{"formula": "ZnPt₂In", "sg": "Pmm2", "case": "+1% equibiaxial strain in (010), other strain components zero", "xc": "rMS-RPBEl", "mean density of states in a window of roughly ±0.2 eV centred on EF [states/eV per atom]": 0.271, "average electron speed at the Fermi level [10⁵ m/s]": 10.41, "strain-induced change in total energy [meV/atom]": 3.852, "mean in-plane stress (negative in compression) [GPa]": 3.603}
{"formula": "A15 Nb3Sn", "sg": "Pm-3n", "case": "-2% uniaxial strain along [111]", "xc": "sX-LDA", "mean density of states in a window of roughly ±0.2 eV centred on EF [states/eV per atom]": 1.115}